Compound & Symmetry & System & Functional & WF [eV] \\
\hline
MgDy & Pm-3m & (110) surface, 5.3 Å film & GGA-PBEsol & 3.5 \\
orthorhombic nickel monogermanide & Pnma & (010)-oriented surface, thickness t = 5.2 Å & LDA & 4.8 \\